Computed values

CrRu6Sn (P4/mmm) was studied in DFT (LDA) (remark: doubtful: it includes the strain energy of another functional's geometry), where its enthalpy of formation equals 0.2 eV atom⁻¹.